DFT results

Task: estimate the DFT-PBEsol result for the (11$\bar{2}$0) surface plane of Co$_{4}$PdNi (No. 187) (7.6 Å thick layer).
Answer: surface energy 2.5 J/m²

When Al (Fm-3m) is measured, the mean surface energy is 0.98 J/m².
Task: estimate the r²SCAN+D3(BJ)-ATM result for the (10$\bar{1}$1) surface plane of hcp aluminium (No. 194) (15.3 Å thick layer).
Answer: surface energy 1.1 J/m²

Q: What does DFT-r2SCAN give for the (11$\bar{2}$0) surface plane of VB$_{3}$ (No. 166) (5.8 Å thick layer)?
A: The surface energy is 3.3 J/m².

Task: estimate the DFT-PBEsol result for the (10$\bar{1}$0) surface plane of FeCo$_{8}$Ni$_{3}$ (No. 162) (7.4 Å thick layer).
Answer: surface energy 2.9 J/m²

Q: What does DFT-r2SCAN give for the (101) surface plane of Ta$_{5}$Cu$_{4}$Ge$_{4}$ (No. 87) (10.3 Å thick layer)?
A: The surface energy is 2.3 J/m².

Task: estimate the SCAN+rVV10 result for the (0001) surface plane of BaMg$_{3}$ (No. 194) (5.4 Å thick layer) (remark: doubtful: it includes the strain energy of another functional's geometry).
Answer: surface energy 0.6 J/m²

Q: What does DFT-PBEsol give for the (100) surface plane of InGaTe$_{3}$ (No. 5) (6.4 Å thick layer)?
A: The surface energy is 0.2 J/m².

Task: estimate the optB88-vdW result for the (100) surface plane of WRu$_{3}$ (No. 139) (5.7 Å thick layer) (remark: doubtful: it includes the strain energy of another functional's geometry).
Answer: surface energy 3.3 J/m²

Q: What does DFT-HSE06 give for the (010) surface plane of Cu$_{7}$Zn$_{2}$Ga$_{2}$ (No. 44) (5.4 Å thick layer) (remark: doubtful: it includes the strain energy of another functional's geometry)?
A: The surface energy is 1.2 J/m².

Q: What does SOGGA give for the (100) surface of Ga7Al3 (C2/m) (22.2 Å film) (remark: doubtful: it includes the strain energy of another functional's geometry)?
A: The surface energy is 0.9 J/m².

Q: What does DFT-PBEsol give for the (11$\bar{2}$0) surface plane of LaRhP (No. 194) (6.1 Å thick layer)?
A: The surface energy is 1.5 J/m².

Q: What does DFT-r2SCAN give for the (100) surface of Hf2TaNbGe2 (Immm) (5.7 Å film)?
A: The surface energy is 2.4 J/m².

Task: estimate the DFT-r2SCAN result for the (11$\bar{2}$0) surface plane of ScCuIn (No. 194) (4.5 Å thick layer).
Answer: surface energy 1.3 J/m²

Q: What does PET-OMat-S (machine-learned potential) give for the (100) surface plane of La$_{4}$RuIr (No. 65) (18.8 Å thick layer)?
A: The surface energy is 0.5 J/m².

Q: What does EAM (force field) give for the (110) surface plane of FeCo$_{2}$Pt$_{5}$Ni$_{2}$ (No. 10) (6.9 Å thick layer)?
A: The surface energy is 2.7 J/m².

Q: What does DFT-PBEsol give for the (11-20) surface of KPbP (P63mc) (4.1 Å film)?
A: The surface energy is 0.4 J/m².

Task: estimate the r²SCAN+SOC result for the (11$\bar{2}$0) surface plane of NiAs-type titanium(II) selenide (10.1 Å thick layer) (remark: doubtful: it includes the strain energy of another functional's geometry).
Answer: surface energy 1.0 J/m²

Q: What does vdW-DF3-opt2 give for the (100) surface plane of SrTiN$_{2}$ (No. 129) (9.6 Å thick layer) (remark: doubtful: it includes the strain energy of another functional's geometry)?
A: The surface energy is 1.5 J/m².

Experimentally, Ni (Fm-3m) has a mean surface energy of 1.73 J/m².
Task: estimate the CHGNet 0.3.0 (machine-learned potential) result for the (111) surface plane of fcc nickel (10.0 Å thick layer).
Answer: surface energy 1.7 J/m²

Q: What does PET-OMAD-S (machine-learned potential) give for the (110) surface plane of BaCaZn (No. 129) (10.9 Å thick layer)?
A: The surface energy is 0.4 J/m².

Task: estimate the r²SCAN+rVV10 result for the (100) surface plane of Pd$_{2}$SeS$_{3}$ (No. 4) (11.5 Å thick layer) (remark: doubtful: it includes the strain energy of another functional's geometry).
Answer: surface energy 0.8 J/m²

Task: estimate the vdW-DF3-opt2 result for the (11$\bar{2}$0) surface plane of HfAgZn (No. 187) (11.3 Å thick layer) (remark: doubtful: it includes the strain energy of another functional's geometry).
Answer: surface energy 1.7 J/m²

Q: What does MS1 give for the (10$\bar{1}$0) surface plane of hexagonal barium dibromide (21.9 Å thick layer) (remark: doubtful: it includes the strain energy of another functional's geometry)?
A: The surface energy is 0.2 J/m².

Task: estimate the HISS result for the (100) surface plane of La$_{3}$Cu (No. 62) (10.5 Å thick layer) (remark: doubtful: it includes the strain energy of another functional's geometry).
Answer: surface energy 0.8 J/m²

Q: What does vdW-DF3-opt2 give for the (11$\bar{2}$0) surface plane of PdGaO$_{2}$ (No. 166) (5.9 Å thick layer) (remark: doubtful: it includes the strain energy of another functional's geometry)?
A: The surface energy is 1.4 J/m².

Q: What does DFT-PBEsol give for the (110) surface plane of InAlAsSb (No. 31) (15.0 Å thick layer)?
A: The surface energy is 0.5 J/m².

Task: estimate the DFT-r2SCAN result for the (010) surface plane of copper sesquioxide (Cu$_{2}$O$_{3}$) (No. 43) (11.9 Å thick layer).
Answer: surface energy 1.4 J/m²

Task: estimate the r²SCAN+SOC result for the (101) surface plane of Ta$_{3}$WRu$_{2}$ (No. 123) (9.0 Å thick layer) (remark: doubtful: it includes the strain energy of another functional's geometry).
Answer: surface energy 3.3 J/m²

Q: What does r²SCAN+SOC give for the (100) surface plane of Rb$_{2}$HgGeSe$_{4}$ (No. 82) (15.5 Å thick layer) (remark: doubtful: it includes the strain energy of another functional's geometry)?
A: The surface energy is 0.2 J/m².

Task: estimate the DFT-HSE06 result for the (110) surface plane of VIr$_{2}$Zn (No. 123) (5.9 Å thick layer) (remark: doubtful: it includes the strain energy of another functional's geometry).
Answer: surface energy 2.7 J/m²

Q: What does DFT-r2SCAN give for the (11$\bar{2}$0) surface plane of In$_{3}$GaPAs$_{3}$ (No. 156) (8.4 Å thick layer)?
A: The surface energy is 0.5 J/m².

Task: estimate the DFT-HSE06 result for the (11$\bar{2}$0) surface plane of rubidium bisulfide (RbHS) (No. 160) (10.3 Å thick layer).
Answer: surface energy 0.2 J/m²